Computed values

Ge3Si3N8 [C2], +1.5% biaxial strain in the (001) plane | PBEsol | computed band gap: 2.72 eV